DFT results

With r²SCAN, we obtain for Ag2Zn3ThTe2O12 (space group I4_1/acd, no. 142) a net magnetic moment of 0.00 μB per atom.
Calculations on cobaltite (cobalt arsenic sulfide) with r2SCAN+rVV10 yield a bulk modulus of 149 GPa.
With r²SCAN, we obtain for the (10-10) surface of Ho5Fe18CoAs12 (space group P-62m) a work function of 4.09 eV.
Calculations on K2AgGaH6 (space group Fm-3m) with r2SCAN+rVV10 yield a density of 3.69 g/cm³, an energy above competing phases of 105 meV/atom, a cohesive energy of 2.32 eV/atom and a states at Fermi level of 0.08 per eV per atom.
Calculations on scheelite-type HfSiO4 (space group I41/a) with HSE06 yield a calculated band gap of 6.73 eV. In experiments on HfSiO4 (amorphous), the band gap is 6.0 eV.
With r²SCAN, we obtain for SrNd3Te4 (space group Pm-3m, no. 221) (anion: Te) an energy of hydrolysis to H2Te of -0.04 eV per H₂O.
With r2SCAN, for the best-conducting or the mean polarisation, we obtain for MgPtSn (space group P-62m, no. 189) (remark: above a zero of ε1 at 1.50 eV that is too damped to count) an energy of the lowest plasmon for the best-conducting or the mean polarisation of 16.09 eV.
Calculations on the (10-10) surface of AgTiS2 (space group P6_3/mmc, no. 194) with r²SCAN yield a surface energy of 0.43 J/m².
Calculations on ThZr2Pd (space group Cmcm, no. 63) with r²SCAN yield a bulk modulus of 90 GPa.
With r2SCAN+rVV10, we obtain for arsenic(III) sulfide (As2S3) (space group Pna2_1, no. 33) a net magnetic moment of 0.00 μB per atom.
Calculations on Ti2PoO6 (space group Pbcn) with r2SCANh yield a static dielectric constant of 120.3.
With r²SCAN, we obtain for BaAg8 (space group Cmcm) a formation energy of -0.07 eV per atom.
With GGA-PBEsol, we obtain for Ba3TiRuO6 (space group R-3c, no. 167) a net magnetic moment of 0.00 μB per atom.
With HSE06, we obtain for Ca2SnGeTe4 (space group Imma) a calculated band gap of 0.49 eV.
With HSE06, we obtain for CdZnSe2 (space group I-42d) (temperature: 300) a lattice thermal conductivity along c at 300 K by the Boltzmann equation in HSE06 of 6.39 W/(m K).
Calculations on RbBaHgAs (space group F-43m, no. 216) with r2SCAN+rVV10 yield a formation energy of -0.74 eV per atom.